Task: estimate the HSEsol result for MgCd₄Se₅ (I4̄).
Answer: E_f -0.86 eV/atom